First-principles data

RbTlS [Pnma] by r2SCAN+rVV10 -> average Bader volume of Rb 28.2 Å³, average Bader volume of Tl 36.1 Å³, average Bader volume of S 32.4 Å³
Sc4FeIr3 [I4/mmm, No. 139] by DFT-r2SCAN -> average Bader volume of Sc 9.8 Å³, average Bader volume of Fe 17.6 Å³, average Bader volume of Ir 25.2 Å³
Li2Fe2Br7 [Pc] by r2SCAN+U+rVV10 -> average Bader volume of Li 4.1 Å³, average Bader volume of Fe 13.4 Å³, average Bader volume of Br 39.2 Å³
LaPoI [Pmmn, No. 59] by r2SCAN+rVV10 -> average Bader volume of La 24.2 Å³, average Bader volume of Po 53.0 Å³, average Bader volume of I 54.4 Å³
La3GaSn2 [Pnma] by DFT-r2SCAN -> average Bader volume of La 27.4 Å³, average Bader volume of Ga 26.0 Å³, average Bader volume of Sn 39.2 Å³
La5AgTe4 [Immm, No. 71] by r2SCAN+rVV10 -> average Bader volume of Ag 38.3 Å³, average Bader volume of La 25.0 Å³, average Bader volume of Te 42.2 Å³
LuInO3 [P6_3cm, No. 185] by DFT-r2SCAN -> average Bader volume of Lu 12.0 Å³, average Bader volume of In 13.3 Å³, average Bader volume of O 14.1 Å³
Ca3Si2As4 [P2_1/c, No. 14] by DFT-r2SCAN -> average Bader volume of Ca 14.4 Å³, average Bader volume of Si 14.3 Å³, average Bader volume of As 35.5 Å³
Sr3Pd4Ge4 [I-43m, No. 217] by DFT-r2SCAN -> average Bader volume of Sr 19.8 Å³, average Bader volume of Pd 22.3 Å³, average Bader volume of Ge 23.3 Å³
MgMnO2 [Fd-3m] by r2SCAN+U -> average Bader volume of Mg 4.6 Å³, average Bader volume of Mn 9.4 Å³, average Bader volume of O 13.3 Å³
Hf2Mn12P7 [P-6] by DFT-r2SCAN -> average Bader volume of Hf 13.2 Å³, average Bader volume of Mn 10.6 Å³, average Bader volume of P 16.5 Å³
TlCoZrSe3 [P2_1/m, No. 11] by r2SCAN+rVV10 -> average Bader volume of Tl 30.0 Å³, average Bader volume of Co 13.4 Å³, average Bader volume of Zr 13.4 Å³, average Bader volume of Se 29.7 Å³
SrNi3Ge2 [C2/m] by DFT-r2SCAN -> average Bader volume of Sr 18.6 Å³, average Bader volume of Ni 13.6 Å³, average Bader volume of Ge 19.8 Å³
KAg3Mn(CN)6 [P312, No. 149] by DFT-r2SCAN -> average Bader volume of K 20.7 Å³, average Bader volume of Ag 24.2 Å³, average Bader volume of Mn 10.0 Å³, average Bader volume of C 13.5 Å³, average Bader volume of N 20.6 Å³
Ca(NH3)(H5BN)2 [P2_1/c, No. 14] by r2SCAN+rVV10 -> average Bader volume of Ca 12.9 Å³, average Bader volume of B 2.9 Å³, average Bader volume of N 16.4 Å³, average Bader volume of H 6.7 Å³
Sr2Cu2Ga [C2/c, No. 15] by DFT-r2SCAN -> average Bader volume of Sr 21.4 Å³, average Bader volume of Cu 24.7 Å³, average Bader volume of Ga 28.5 Å³
Sc4MgAgIn2 [R-3m, No. 166] by DFT-r2SCAN -> average Bader volume of Sc 13.6 Å³, average Bader volume of Mg 10.7 Å³, average Bader volume of Ag 29.1 Å³, average Bader volume of In 40.1 Å³
CaTiSb(PO4)3 [R3c, No. 161] by DFT-r2SCAN -> average Bader volume of Ca 12.8 Å³, average Bader volume of Ti 7.1 Å³, average Bader volume of Sb 18.1 Å³, average Bader volume of P 2.8 Å³, average Bader volume of O 16.2 Å³
CaScPt [Pnma, No. 62] by DFT-r2SCAN -> average Bader volume of Ca 14.8 Å³, average Bader volume of Sc 13.2 Å³, average Bader volume of Pt 41.8 Å³
NbON [C2/m, No. 12] by DFT-r2SCAN -> average Bader volume of Nb 9.7 Å³, average Bader volume of O 15.4 Å³, average Bader volume of N 14.5 Å³
CaIr2Al5 [Immm, No. 71] by DFT-r2SCAN -> average Bader volume of Ca 14.4 Å³, average Bader volume of Ir 39.7 Å³, average Bader volume of Al 10.1 Å³
Ca2Pd2In3 [C2/m, No. 12] by DFT-r2SCAN -> average Bader volume of Ca 14.8 Å³, average Bader volume of Pd 26.1 Å³, average Bader volume of In 26.2 Å³
Sr4Ni3Bi8 [P-4m2, No. 115] by r2SCAN+rVV10 -> average Bader volume of Sr 20.2 Å³, average Bader volume of Ni 16.8 Å³, average Bader volume of Bi 37.9 Å³
La2Ni3Zn5 [P-4m2] by DFT-r2SCAN -> average Bader volume of La 21.6 Å³, average Bader volume of Ni 15.8 Å³, average Bader volume of Zn 17.1 Å³